DFT (r2SCAN) run on low-density amorphous InGaZnO4 (4.75 g/cm³), O atom (bonded to 2 Ga and 1 Zn; 2.97 Å from the defect) at interstitial H (charge -1; as a hydroxyl; nearest metals Ga at 2.4 Å, Zn at 2.6 Å, In at 2.6 Å, Ga at 3.0 Å and Ga at 3.1 Å) (remark: not checked against measurements; a learned potential made the glass; metals trap two of the electrons, and in HSE06 such forms are almost never as stable as charge +1; includes a lasting rearrangement of the glass; without the cell's charged background, about 0.2 eV higher per unit of positive charge; with the core hole its sign may differ) finished: initial-state O 1s core-level binding energy shift relative to the O average in the defect-free film = -0.41 eV, initial-state contribution to the O 1s binding energy shift, referenced to the same atom with no defect present = 0.35 eV